Simulation summary

In experiments on InSe (phase not stated), the density is 5.55 g/cm³.
Task: estimate the r2SCAN+rVV10 result for indium monoselenide in C2/m.
Answer: density 5.52 g/cm³, energy above competing phases 27 meV/atom and cohesive energy 3.30 eV/atom